Task: estimate the DFT (PBEsol) result for intermetallic AgIn4 (C2/m, #12).
Answer: formation energy 0.02 eV/atom

Q: What does r2SCAN+D3(BJ) give for ZrSn2Se6 (C2/m) (remark: without LO-TO splitting)?
A: The ω_max(Γ) is 253 cm⁻¹.

Q: What does hybrid DFT (HSE06) give for Ru4Cu3NiP4 (P-43m)?
A: The formation energy is -0.40 eV/atom.

Task: estimate the DFT (r2SCAN) result for AlB2-type zirconium boride (under +3% shear between [0001] and [1-100]).
Answer: N(E) within ~0.2 eV of EF 0.104 states/eV per atom, direction-averaged ωp 4.562 eV, ρ × λ (directional average) 22.63 10⁻¹⁶ Ω m², strain energy per atom 7.369 meV/atom and shear stress 7.671 GPa

Q: What does DFT (r2SCAN) give for intermetallic SrMgCu (P4/nmm, #129)?
A: The N(E) within ~0.2 eV of EF is 0.637 states/eV per atom, the direction-averaged ωp is 4.893 eV, the unscreened plasma energy in the basal plane is 5.498 eV, the intraband plasma frequency ωp (E ∥ c) is 3.370 eV, the ρ × λ (directional average) is 13.80 10⁻¹⁶ Ω m² and the basal-plane ρλ is 11.27 10⁻¹⁶ Ω m².

Task: estimate the EV93 result for Ca5B3O9F (Cm, #8).
Answer: direction-averaged optical dielectric constant 2.824 and long-wavelength refractive index n∞ averaged over polarisation directions 1.680

Q: What does PET-OMat-S (machine-learned potential) give for MoPt3 (P63/mmc)?
A: The formation energy is -0.24 eV/atom.

Q: What does SOGGA give for the titanium niobium molybdenum carbide Ti6NbMoC4 (R3m, #160)?
A: The formation energy is -0.61 eV/atom.

Q: What does AM05 give for Ni3In (Pm-3m) (+2.4% uniaxial strain along [001])?
A: The N(E) within ~0.2 eV of EF is 1.094 states/eV per atom, the ⟨vF⟩ is 2.217 10⁵ m/s, the spin polarization ratio near the Fermi energy is -46.71 % and the maximum atom-resolved spin moment is 0.252 μ_B.

Task: estimate the hybrid DFT (HSE06) result for the hafnium copper hydride Hf2CuH2 (I4/mmm, #139) (constrained to the Hf2PdH2 lattice).
Answer: N(E) within ~0.2 eV of EF 0.423 states/eV per atom

Task: estimate the DFT (LDA) result for alpha-krypton(II) fluoride (pressurized to 8 GPa).
Answer: calculated E_gap 2.28 eV

Q: What does DFT (LDA) give for intermetallic CoAl4 (R-3m, #166)?
A: The N(E) within ~0.2 eV of EF is 0.521 states/eV per atom, the spin polarization ratio near the Fermi energy is -9.89 % and the maximum atom-resolved spin moment is 0.401 μ_B.